Computed values

* Ca3MoO6 (R3): DFT (r2SCAN) formation energy -2.91 eV/atom
* TaAgAl2 (P4/mmm): hybrid DFT (HSE06) density of states within about 0.2 eV of the Fermi level 0.199 states/eV per atom, mean Fermi velocity 6.545 10⁵ m/s
* ordered Mg0.5Hg0.5Se (#31): B3PW91 volume 26.0 Å³/atom
* ordered Ga0.5Al0.5P0.5As0.5 (#160): hybrid DFT (HSE06) calculated band gap 2.13 eV
* Pd4AlGa3 (Im-3m): hybrid DFT (HSE06) (remark: doubtful) energy of mixing from PdAl and PdGa in the Pm-3m structure 5.263 meV/atom
* Fr2NaGaF6 (#225): r2SCAN+D4+SOC calculated band gap 6.16 eV
* InSb3SeTe5 (#160): r2SCAN+D3(BJ) formation energy -0.23 eV/atom
* NiAs-type TiSe (#194), -2% equibiaxial strain in (11-20): hybrid DFT (HSE06) calculated band gap 0.00 eV
* MgMoNi2C (#123): PET-OMat-S (machine-learned potential) shear modulus (Hill average) 85.21 GPa, Young's modulus (Hill average) 220.6 GPa, elastic constant C11 286.5 GPa, elastic constant C12 121.5 GPa, elastic constant C13 82.24 GPa, elastic constant C33 487.4 GPa
* Sc5AlN6 (#65): hybrid DFT (HSE06) calculated smallest direct gap 1.244 eV, hole mass (harmonic mean over directions) 0.342 m_e, shear modulus (Hill average) 171.6 GPa, Young's modulus (Hill average) 408.6 GPa, Poisson's ratio (Hill average) 0.191, longitudinal speed of sound in a polycrystal 10.25 km/s
* Nb2Ni3Co (#166), at 2.5 GPa: PET-MAD-S 1.6 (machine-learned potential) volume 12.5 Å³/atom
* MnAl2Te4 (I-42m): r2SCAN+rVV10 volume 31.2 Å³/atom
* CaMgZnAl (#216), at 1.5 GPa: hybrid DFT (HSE06) lowest optical phonon at the zone centre (negative if imaginary) 120.9 cm⁻¹
* MgZnTe2 (P3m1): DFT (PBEsol) formation energy -0.58 eV/atom
* RbRhTe2 (#164), same cell size and shape as KRhTe2: hybrid DFT (HSE06) calculated smallest direct gap 1.595 eV
* In3SbTe2 (#71): DFT (r2SCAN) formation energy -0.31 eV/atom
* Na2AgAuSe2 (#187): DFT-LDA density of states within about 0.2 eV of the Fermi level 0.034 states/eV per atom
* CaSnAs2O8 (C2/m): DFT (r2SCAN) volume 13.6 Å³/atom
* InAl3P2Sb2 (Cm): hybrid DFT (HSE06) (remark: without LO-TO splitting) highest zone-center phonon frequency 395 cm-1
* CaPdO3 (#63): DFT (r2SCAN) mean electron effective mass 1.04 m_e
* La4Sc (#166), at 1.5 GPa: DFT (PBEsol) calculated band gap 0.00 eV
* LiCd2AlS4 (#121): DFT (r2SCAN) hole mass (harmonic mean over directions) 0.572 m_e
* ordered ScSi0.5Ge0.5 (#38), strained +3.38% in shear between [010] and [001]: DFT (r2SCAN) density of states within about 0.2 eV of the Fermi level 0.475 states/eV per atom, mean Fermi velocity 4.679 10⁵ m/s, energy relative to the unstrained cell 4.245 meV/atom, shear stress 2.151 GPa
* InAl2P2As (Imm2): DFT (PBEsol) shear modulus (Hill average) 38.53 GPa, Young's modulus (Hill average) 98.75 GPa, Poisson's ratio (Hill average) 0.281, Vickers hardness (empirical estimate) 5.819 GPa, longitudinal speed of sound in a polycrystal 5.834 km/s
* TaNb2RuN4 (#25): DFT (r2SCAN) formation energy -0.84 eV/atom
* CdZn3GeO6 (#160): hybrid DFT (HSE06) volume 11.9 Å³/atom
* ordered CeMnSi0.25Ge0.75 (#107), at 20 GPa: DFT (PBEsol) lowest optical phonon at the zone centre (negative if imaginary) 50.20 cm⁻¹
* WPtAg (P4/nmm), +2.4% biaxial strain in the (001) plane: hybrid DFT (HSE06) density of states within about 0.2 eV of the Fermi level 0.339 states/eV per atom, energy relative to the unstrained cell 18.96 meV/atom, mean in-plane stress, positive in tension 7.926 GPa
* Zr2MoSe3Te3 (#156): rVV10 elastic constant C33 47.34 GPa, elastic constant C44 15.88 GPa, Poisson's ratio (Hill average) 0.230
* CaLa2TiO6 (#12): B3PW91 calculated smallest direct gap 5.223 eV
* antiperovskite Mn3HgN: DFT (r2SCAN) (remark: not the ground state) density of states within about 0.2 eV of the Fermi level 0.417 states/eV per atom, spin polarisation near the Fermi level -26.41 %, largest spin moment on one atom 3.418 μB
* wurtzite MgTe (#186), -3% uniaxial deformation along [11-20], cell otherwise fixed: DFT (PBEsol) (remark: without LO-TO splitting) highest zone-center phonon frequency 273 cm-1